First-principles data

## amorphous Si3N4 substrate covered with NH2 at 4.3 per nm² and NH at 4.3 per nm², etch step (*N)2SiF2 + HF(g) + HF(g) → (*N)SiF3 + *NH + HF(g) (HF breaking the Si-N back bond, with a second HF as the proton's relay; once the site has reacted with 1 HF), Si center, neighbors before reaction F (1.59 Å), F (1.61 Å), N (1.73 Å) and N (1.75 Å), scission of the 1.73 Å bond, 1.16 nm² cell
RPBE//r2SCAN+rVV10 results
remark: not checked against measurements; a proton is already shared or passed in the adsorbed state; one patch of a glass that a learned potential made; one site of one small amorphous model; the surface is metastable, as it has a lower form
simultaneous adsorption energy of both reactant molecules (below zero when bound): -0.89 eV

## cubic HfC in Fm-3m, No. 225, vacancy-mediated migration of nickel, substitutional on the C site, paired with V_C
RPBE on r2SCAN geometries results
remark: not checked against measurements
vacancy–solute binding energy, positive for attraction: 0.16 eV

## excess Mo atom in non-crystalline GeS2, charge q = +1, average of all cells
r2SCAN results
remark: not checked against measurements; a learned potential made the glass; the guest binds to a flaw of the glass in some cells; a lower path may be missing; charge or spin leaves the guest in some cells
activation barrier for moving 10 Å from the ground-state site: 2.62 eV

## GaSb:Sn (F-43m, N_Sn = 2.7×10²⁰ cm⁻³, 1.56% of Ga sites), periodically repeated neutral dopants, r2SCAN+rVV10 lattice constants of the pristine host, site symmetry -43m
r2SCAN results
remark: not checked against measurements
average Sn nearest-neighbor distance: 2.802 Å
displacement of the Sn atom from its ideal lattice site: 0.00 Å
⟨d_NN⟩ of the replaced atom in the pure host: 2.643 Å

## single Na atom adsorbed on clean orthorhombic NiSi(010) (Pnma axes, b shortest)
r2SCAN+rVV10 results
remark: the thin slab distorts; the surface is metastable, as it has a lower form
nearest-neighbor Ni distance at the lowest-energy site: 2.87 Å
adsorption height at the most stable site, measured from the clean surface's topmost atom: 1.92 Å
Bader charge at the most stable site: 0.84 e
magnitude of the adatom's Hirshfeld magnetic moment (spin only) at the lowest-energy site: 0.00 μB

## ordered Hf0.5Zr0.5O2 in Pc, No. 7, lanthanum–carbon complex (La_Zr–C_O), polar orthorhombic phase, Hf and Zr in alternate (001) planes, charge 0, spin 1/2, on the O site with 1 Hf and 2 Zr at a mean 2.11 Å, about C1 symmetry, nucleus: La with 7 O at 2.33 to 2.97 Å and 1 C at 2.53 Å, part of the defect, 2.53 Å from the atom with the most spin
PBEsol on HSE06 geometries results
atomic spin population (Voronoi partitioning): 0.029 electrons

## Ni-site Cu at the NiSi2(111)–TiN(111) coincidence interface with Si and Ti terminations, respectively, A = 0.88 nm² per solute, coincidence lattice of 7:12 surface meshes, azimuthal rotation 10.9°, TiN strained by -2.8% and -2.8%
r2SCAN results
remark: this method missed its lab check; an idealized interface, with no sites tried inside the TiN; the conductor would break within itself first
Rice-Wang strengthening energy per solute atom (positive = strengthening, negative = embrittling), solute remaining on the TiN surface: 1.40 eV
solute effect on work of separation, ΔW_sep per unit area, solute on the TiN cleavage surface: 0.26 J/m²

## an adatom of F on free-standing monolayer WSe2 (2H) under 2% biaxial tension
r2SCAN+rVV10 results
remark: such values missed their lab check
charge-state transition level (+/0) referenced to the VBM: 0.12 eV
charge-state transition level (+/0) under the CBM: 1.33 eV
ε(+1/0) − E_vac: -5.31 eV
charge-state transition level (0/-) referenced to the VBM: 0.64 eV
charge-state transition level (0/-) under the CBM: 0.82 eV
ε(0/-1) − E_vac: -4.80 eV

## otherwise H-covered Si(110), band of the Si-H stretch of SiH bonded to three Si (mixed with the As-H stretch of AsH2 bonded to Ge; 2 modes per cell) at the reacting site after the step AsH3(g) → AsH2* + H* (at two bonded surface atoms (bare Ge and bare Ge)), 1.3 nm² cell
r2SCAN+rVV10 results
remark: the product may have lower forms
ν̃_harm of the band's lowest-wavenumber component: 2161 cm⁻¹
highest harmonic frequency in the band: 2170 cm⁻¹

## amorphous oxide of In and Zn in the atomic ratio 2:1, In atom (with a share of the trapped electrons; neighbours O at 2.09, 2.15, 2.21 and 2.34 Å; nearest metal Zn at 2.93 Å; 2.01 Å from the defect) at an O vacancy (charge 0; the missing O was bonded to 4 In; nearest metals In at 2.0 Å, In at 2.0 Å, In at 2.5 Å, In at 2.6 Å and In at 3.3 Å)
r2SCAN results
remark: not checked against measurements; a learned potential made the glass; it may ionize in a larger cell; includes a lasting rearrangement of the glass; with the core hole its sign may differ
In 1s binding energy shift without final-state effects, relative to the In average in the defect-free film: 0.31 eV
initial-state chemical shift of the In 1s XPS binding energy from the same atom's defect-free value: 1.07 eV

## GaN, layered hexagonal, buckling suppressed by constraint, cation-site dopants Mg (16.7%) and Hf (16.7%), pinned to the wurtzite polymorph's (0001) surface mesh, biaxial in-plane strain of 0%, cation disorder from a single Ga32Mg8Hf8N48 SQS
HSE06 on r2SCAN+rVV10 geometries results
remark: this method missed its lab check
computed E_gap (counting any defect levels): 2.72 eV

## reaction Mo(CH2CHCH2)Cp(CO)2* → MoCp(CO)2* + CH2CHCH2* on Mo(321) precovered with 10.8 H per nm², A = 1.67 nm²
RPBE//rev-vdW-DF2 results
remark: an adsorbate's ring lies on the surface, and has nearly left its metal; the reactant is unbound in this method, so this means little; the top lies below the separated reactants or products
activation energy from the adsorbed reactant: -0.29 eV

## unsupported (210) thin film of brookite-phase TiO2 with 4 cation layers, 4 adsorbed H2O per face per 73 Å² surface unit cell, indices based on a 9.2 × 5.4 × 5.1 Å unit cell
r2SCAN+rVV10 results
remark: not checked against measurements; sensitive to the arrangement of H; the k-mesh can miss a band edge
ionization energy of the surface with the higher vacuum level: 7.38 eV
ionization energy of the surface with the lower vacuum level: 7.00 eV
electron affinity (E_vac − E_C), higher-E_vac face: 4.65 eV
electron affinity E_ea of the termination with the lower vacuum energy: 4.27 eV
computed E_gap (counting any surface states): 2.73 eV

## gas-phase protolytic ligand exchange between In(CH3)3 and (CH3)2NNH2 forming In(CH3N(CH3)NH)(CH3)2 and CH4
transition-state theory with Eckart tunneling on PBE0-D3(BJ)//ωB97X-D3(BJ) results
remark: the same calculation in ωB97M-V missed its lab check on rates
log10 rate constant (cm3 molecule-1 s-1, 100 °C, high-P limit): -22.5
log10 rate constant (cm3 molecule-1 s-1, 200 °C, high-P limit): -21.2
log10 rate constant (cm3 molecule-1 s-1, 300 °C, high-P limit): -20.2
log10 rate constant (cm3 molecule-1 s-1, 400 °C, high-P limit): -19.5

## excess Rh atom in non-crystalline Na2Si2O5, q = -1, midgap Fermi level, mean over the most stable site in each supercell
PBEsol on r2SCAN geometries results
remark: not checked against measurements; a learned potential made the glass
dissolution energy relative to bulk Rh: 4.02 eV
solution energy (atomic Rh reference): -2.65 eV

## (2,4-dimethylpentadienyl)(ethylcyclopentadienyl)ruthenium adsorbed on bare θ-TaN(0001), ending in Ta, molecularly adsorbed at 1.12 per nm²
r2SCAN+rVV10 results
remark: the program warned about an electronic state; partly dissociated, with a bond stretched by over 18%; the surface is metastable, as it has a lower form; at best metastable, as a reacted form is lower in r2SCAN+rVV10
net charge of the adsorbed species by Bader partitioning: -2.97 e

## interfacial B in the Ru(0001)/Ti(0001) coincidence cell, 1 solute per 1.01 nm², 16:13 surface unit cell match, twist angle 13.9°, Ti strain 2.2% and 2.2%
r2SCAN results
remark: this method missed its lab check; an idealized interface, with no sites tried inside the Ti; the conductor would break within itself first
Rice-Wang change in cleavage work per impurity atom (negative when embrittling), impurity left on the Ti side of the cleaved interface: 0.18 eV
ΔW_sep per unit area, solute staying with the Ti slab on separation: 0.03 J/m²

## bare GaP(110), reaction Sb(CH3)3(g) → Sb(CH3)2* + CH3* (dissociative adsorption; Sb(CH3)2 goes to the P atom and CH3 to the Ga atom) at two bonded surface atoms (bare Ga and bare P), simulation cell of area 1.25 nm²
RPBE//r2SCAN+rVV10 results
remark: not checked against measurements
energy change on reactant adsorption (adsorbed minus separated): -0.22 eV
E(product) − E(separated reactants): -0.22 eV

## amorphous indium gallium zinc oxide with an atomic ratio of In:Ga:Zn = 1:4:1, Ga atom (bonded to 4 O; 2.76 Å from the defect) at an O vacancy holding two H (charge +2; as one H on metal and a hydroxyl; the missing O was bonded to 3 Ga; nearest metals Ga at 1.5 Å, Zn at 2.9 Å, Ga at 3.0 Å, Ga at 3.0 Å and Ga at 3.0 Å)
LAK on r2SCAN geometries results
remark: such values missed their lab check; a learned potential made the glass; includes a lasting rearrangement of the glass
⁷¹Ga C_Q: 26.4 MHz

## amorphous In-Ga-Zn oxide (In:Ga:Zn = 3:2:1), O atom (bonded to 2 Ga and 1 Zn; 3.10 Å from the defect) at interstitial H (charge -1; as a hydroxyl; nearest metals Zn at 2.4 Å, Zn at 2.6 Å, Ga at 2.7 Å, In at 2.7 Å and In at 3.0 Å)
LAK on r2SCAN geometries results
remark: such values missed their lab check; a learned potential made the glass; metals trap two of the electrons, and in HSE06 such forms are almost never as stable as charge +1; includes a lasting rearrangement of the glass
¹⁷O quadrupolar coupling constant C_Q: 5.20 MHz

## amorphous indium gallium zinc oxide with an atomic ratio of In:Ga:Zn = 5:1:6, O atom (bonded to 1 In, 1 Ga and 2 Zn at 1.88 to 2.29 Å), melt-quench model no. 6, without defects
r2SCAN with semicore states results
remark: such values missed their lab check; a learned potential made the glass; the sign means little, as η is near 1
¹⁷O quadrupolar coupling constant C_Q: -2.14 MHz

## water molecule added to amorphous gallium–zinc oxide (Ga:Zn = 1:2), either intact or as two hydroxyl groups, at a site beside a void where it rests at charge 0 as two hydroxyls, with O bonded to Ga at 1.98 Å, Zn at 2.06 Å, Zn at 2.11 Å, and O bonded to Zn at 2.03 Å, Zn at 2.08 Å, Zn at 2.09 Å
HISS results
remark: a learned potential made the glass; not checked against measurements, and a related check on crystals missed; one site in one model
E_2OH − E_molecule: -0.53 eV

## amorphous indium gallium zinc oxide with an atomic ratio of In:Ga:Zn = 2:1:3, Zn atom (bonded to 4 O; 2.69 Å from the defect) at an O vacancy holding one H (charge -1; as H on metal; the missing O was bonded to 1 In, 1 Ga and 1 Zn; nearest metals Zn at 1.7 Å, Ga at 1.7 Å, In at 2.3 Å, In at 2.8 Å and Zn at 3.2 Å)
r2SCAN results
remark: such values missed their lab check; a learned potential made the glass; it may ionize in a larger cell; metals trap two of the electrons, and in HSE06 such forms are almost never as stable as charge +1
⁶⁷Zn quadrupole coupling C_Q (eQV_zz/h): 23.9 MHz
electric-field-gradient (EFG) asymmetry η: 0.60

## hydroxylated α-Al2O3(1-102), with 4.1 terminal OH and 4.1 bridging OH per nm², after adsorbing 3.3 HF per nm², reaction HF(g) → HF(surface, split or whole), 1.22 nm² cell
RPBE//r2SCAN+rVV10 results
remark: not checked against measurements; the starting surface has a lower form
cumulative average reaction energy up to this coverage, starting from zero: -1.70 eV
incremental reaction energy, averaged from 1.6 per nm² up to this coverage: -1.59 eV